Computed values

Compound, System, Method, Remark, Result
an isolated pair of neutral Na and Te atoms, "lowest electronic state found, head-on collision, by centre-of-mass energy", scalar-relativistic Hartree-Fock, not checked against measurements, minimum interatomic separation R_min in a collision at 1000 eV 0.518 Å; minimum interatomic separation R_min in a collision at 3000 eV 0.3463 Å
manganese–strontium neutral-atom pair in isolation, "lowest electronic state found, head-on collision, by centre-of-mass energy", scalar-relativistic Hartree-Fock, not checked against measurements, minimum interatomic separation R_min in a collision at 1000 eV 0.580 Å; minimum interatomic separation R_min in a collision at 3000 eV 0.3997 Å
vanadium–rhenium neutral-atom pair in isolation, "lowest electronic state found, head-on collision, by centre-of-mass energy", scalar-relativistic LDA, not checked against measurements, minimum interatomic separation R_min in a collision at 300 eV 0.835 Å; minimum interatomic separation R_min in a collision at 1000 eV 0.628 Å; minimum interatomic separation R_min in a collision at 3000 eV 0.4515 Å
an isolated pair of neutral Ne and Cs atoms, "lowest electronic state found, head-on collision, by centre-of-mass energy", scalar-relativistic LDA, not checked against measurements; the basis may hold a barely bound electron too tightly, minimum interatomic separation R_min in a collision at 3000 eV 0.3384 Å
manganese–krypton neutral-atom pair in isolation, "lowest electronic state found, head-on collision, by centre-of-mass energy", scalar-relativistic r2SCAN, not checked against measurements, minimum interatomic separation R_min in a collision at 1 eV 2.345 Å; minimum interatomic separation R_min in a collision at 3 eV 1.969 Å; minimum interatomic separation R_min in a collision at 10 eV 1.634 Å; minimum interatomic separation R_min in a collision at 30 eV 1.334 Å; minimum interatomic separation R_min in a collision at 100 eV 1.040 Å; minimum interatomic separation R_min in a collision at 300 eV 0.804 Å
aluminum–tin neutral-atom pair in isolation, "lowest electronic state found, head-on collision, by centre-of-mass energy", scalar-relativistic LDA, not checked against measurements, minimum interatomic separation R_min in a collision at 1 eV 1.881 Å; minimum interatomic separation R_min in a collision at 3 eV 1.771 Å; minimum interatomic separation R_min in a collision at 10 eV 1.560 Å; minimum interatomic separation R_min in a collision at 30 eV 1.298 Å; minimum interatomic separation R_min in a collision at 100 eV 1.012 Å; minimum interatomic separation R_min in a collision at 300 eV 0.780 Å
scandium–tantalum neutral-atom pair in isolation, "lowest electronic state found, head-on collision, by centre-of-mass energy", scalar-relativistic LDA, "not checked against measurements; lacks spin-orbit coupling, which matters here", minimum interatomic separation R_min in a collision at 1 eV 1.657 Å; minimum interatomic separation R_min in a collision at 3 eV 1.596 Å; minimum interatomic separation R_min in a collision at 10 eV 1.469 Å; minimum interatomic separation R_min in a collision at 30 eV 1.294 Å; minimum interatomic separation R_min in a collision at 100 eV 1.053 Å
silicon–technetium neutral-atom pair in isolation, "lowest electronic state found, head-on collision, by centre-of-mass energy", scalar-relativistic CCSD(T), not checked against measurements, minimum interatomic separation R_min in a collision at 1000 eV 0.522 Å; minimum interatomic separation R_min in a collision at 3000 eV 0.352 Å
an isolated pair of neutral K and Sr atoms, "lowest electronic state found, head-on collision, by centre-of-mass energy", scalar-relativistic LDA, not checked against measurements, minimum interatomic separation R_min in a collision at 1 eV 2.823 Å; minimum interatomic separation R_min in a collision at 3 eV 2.247 Å; minimum interatomic separation R_min in a collision at 10 eV 1.790 Å; minimum interatomic separation R_min in a collision at 30 eV 1.441 Å; minimum interatomic separation R_min in a collision at 100 eV 1.089 Å; minimum interatomic separation R_min in a collision at 300 eV 0.812 Å
lithium–sulfur neutral-atom pair in isolation, "lowest electronic state found, head-on collision, by centre-of-mass energy", scalar-relativistic PBE0, not checked against measurements, minimum interatomic separation R_min in a collision at 1000 eV 0.2217 Å; minimum interatomic separation R_min in a collision at 3000 eV 0.1157 Å
ruthenium–tungsten neutral-atom pair in isolation, "lowest electronic state found, head-on collision, by centre-of-mass energy", scalar-relativistic MP2, "not checked against measurements; lacks spin-orbit coupling, which matters here; less sure, as one determinant describes the pair poorly", minimum interatomic separation R_min in a collision at 100 eV 1.144 Å
chlorine–manganese neutral-atom pair in isolation, "lowest electronic state found, head-on collision, by centre-of-mass energy", scalar-relativistic Hartree-Fock, not checked against measurements, minimum interatomic separation R_min in a collision at 1000 eV 0.4741 Å; minimum interatomic separation R_min in a collision at 3000 eV 0.3152 Å
beryllium–copper neutral-atom pair in isolation, "lowest electronic state found, head-on collision, by centre-of-mass energy", scalar-relativistic r2SCAN, not checked against measurements, minimum interatomic separation R_min in a collision at 1000 eV 0.2945 Å; minimum interatomic separation R_min in a collision at 3000 eV 0.1791 Å
an isolated pair of neutral Cl and Br atoms, "lowest electronic state found, head-on collision, by centre-of-mass energy", scalar-relativistic Hartree-Fock, not checked against measurements, minimum interatomic separation R_min in a collision at 1 eV 1.806 Å; minimum interatomic separation R_min in a collision at 3 eV 1.697 Å; minimum interatomic separation R_min in a collision at 10 eV 1.517 Å; minimum interatomic separation R_min in a collision at 30 eV 1.304 Å; minimum interatomic separation R_min in a collision at 100 eV 1.036 Å; minimum interatomic separation R_min in a collision at 300 eV 0.766 Å
oxygen–thallium neutral-atom pair in isolation, "lowest electronic state found, head-on collision, by centre-of-mass energy", scalar-relativistic r2SCAN, "not checked against measurements; lacks spin-orbit coupling, which matters here", minimum interatomic separation R_min in a collision at 1 eV 1.534 Å; minimum interatomic separation R_min in a collision at 3 eV 1.476 Å; minimum interatomic separation R_min in a collision at 10 eV 1.348 Å; minimum interatomic separation R_min in a collision at 30 eV 1.174 Å; minimum interatomic separation R_min in a collision at 100 eV 0.937 Å; minimum interatomic separation R_min in a collision at 300 eV 0.716 Å
iodine–bismuth neutral-atom pair in isolation, "lowest electronic state found, head-on collision, by centre-of-mass energy", scalar-relativistic r2SCAN, "not checked against measurements; lacks spin-orbit coupling, which matters here", minimum interatomic separation R_min in a collision at 1 eV 2.199 Å; minimum interatomic separation R_min in a collision at 3 eV 2.100 Å; minimum interatomic separation R_min in a collision at 10 eV 1.902 Å; minimum interatomic separation R_min in a collision at 30 eV 1.648 Å; minimum interatomic separation R_min in a collision at 100 eV 1.333 Å
boron–manganese neutral-atom pair in isolation, "lowest electronic state found, head-on collision, by centre-of-mass energy", scalar-relativistic LDA, not checked against measurements, minimum interatomic separation R_min in a collision at 1 eV 1.237 Å; minimum interatomic separation R_min in a collision at 3 eV 1.174 Å; minimum interatomic separation R_min in a collision at 10 eV 1.045 Å; minimum interatomic separation R_min in a collision at 30 eV 0.880 Å; minimum interatomic separation R_min in a collision at 100 eV 0.677 Å; minimum interatomic separation R_min in a collision at 300 eV 0.4944 Å
an isolated pair of neutral O and Te atoms, "lowest electronic state found, head-on collision, by centre-of-mass energy", scalar-relativistic CCSD(T), not checked against measurements, minimum interatomic separation R_min in a collision at 1 eV 1.451 Å; minimum interatomic separation R_min in a collision at 3 eV 1.405 Å; minimum interatomic separation R_min in a collision at 10 eV 1.300 Å; minimum interatomic separation R_min in a collision at 30 eV 1.148 Å; minimum interatomic separation R_min in a collision at 100 eV 0.927 Å; minimum interatomic separation R_min in a collision at 300 eV 0.689 Å
boron–thallium neutral-atom pair in isolation, "lowest electronic state found, head-on collision, by centre-of-mass energy", scalar-relativistic ωB97M-V, not checked against measurements, minimum interatomic separation R_min in a collision at 300 eV 0.649 Å; minimum interatomic separation R_min in a collision at 1000 eV 0.4346 Å; minimum interatomic separation R_min in a collision at 3000 eV 0.2837 Å
copper–arsenic neutral-atom pair in isolation, "lowest electronic state found, head-on collision, by centre-of-mass energy", scalar-relativistic Hartree-Fock, not checked against measurements, minimum interatomic separation R_min in a collision at 1 eV 1.918 Å; minimum interatomic separation R_min in a collision at 3 eV 1.751 Å; minimum interatomic separation R_min in a collision at 10 eV 1.503 Å; minimum interatomic separation R_min in a collision at 30 eV 1.256 Å; minimum interatomic separation R_min in a collision at 100 eV 1.000 Å; minimum interatomic separation R_min in a collision at 300 eV 0.793 Å
technetium–lanthanum neutral-atom pair in isolation, "lowest electronic state found, head-on collision, by centre-of-mass energy", scalar-relativistic Hartree-Fock, not checked against measurements, minimum interatomic separation R_min in a collision at 3000 eV 0.517 Å
an isolated pair of neutral Rb and Au atoms, "lowest electronic state found, head-on collision, by centre-of-mass energy", scalar-relativistic MP2, not checked against measurements, minimum interatomic separation R_min in a collision at 1 eV 2.046 Å; minimum interatomic separation R_min in a collision at 3 eV 1.930 Å; minimum interatomic separation R_min in a collision at 10 eV 1.717 Å; minimum interatomic separation R_min in a collision at 30 eV 1.476 Å; minimum interatomic separation R_min in a collision at 100 eV 1.199 Å; minimum interatomic separation R_min in a collision at 300 eV 0.958 Å
lanthanum–mercury neutral-atom pair in isolation, "lowest electronic state found, head-on collision, by centre-of-mass energy", scalar-relativistic r2SCAN, not checked against measurements; r2SCAN's free La atom has a configuration that isn't the lowest in CCSD(T), minimum interatomic separation R_min in a collision at 1 eV 2.410 Å; minimum interatomic separation R_min in a collision at 3 eV 2.198 Å; minimum interatomic separation R_min in a collision at 10 eV 1.897 Å; minimum interatomic separation R_min in a collision at 30 eV 1.603 Å; minimum interatomic separation R_min in a collision at 100 eV 1.292 Å
helium–magnesium neutral-atom pair in isolation, "lowest electronic state found, head-on collision, by centre-of-mass energy", scalar-relativistic r2SCAN, not checked against measurements, minimum interatomic separation R_min in a collision at 1000 eV 0.1528 Å; minimum interatomic separation R_min in a collision at 3000 eV 0.0742 Å